Computed values

PBEsol predicts that InAl2As2P (Pm, monoclinic) (remark: without LO-TO splitting) has a maximum zone-center phonon frequency (no LO-TO splitting) of 425 cm-1.
PBEsol gives ScNbO4 (C2/c, monoclinic) (remark: without LO-TO splitting) a maximum zone-center phonon frequency (no LO-TO splitting) of 797 cm-1.